GGA-PBEsol gives Mg8(TeO4)(SO4)7 (Cmm2) an E_f of -1.96 eV/atom.
r²SCAN gives Ir8Ti2CsSb2 (P4/mmm, no. 123) a magnetic moment per atom of 0.00 μB/atom.
HSE gives Li3Ga6N7 (R-3m) a theoretical band gap Eg of 2.41 eV.
HSE gives In3CdSbTe4 (Pa-3, no. 205) a theoretical band gap Eg of 1.19 eV.
HSE gives BeZnAsN3 (Cc, no. 9) a magnetic moment per atom of 0.00 μB/atom.
HSE gives AlK2F5 (Cmcm, no. 63) a theoretical Eg (direct) of 8.39 eV.
r2SCAN+rVV10 gives InRa2Sb2F (P4_2/mcm, no. 132) a mass density of 6.67 g cm⁻³ and a cohesive energy per atom of 3.77 eV/atom.
r²SCAN gives VDyO4 (I4_1/amd, no. 141) a shear elastic modulus of 55 GPa and a Young's modulus (Y) of 146 GPa.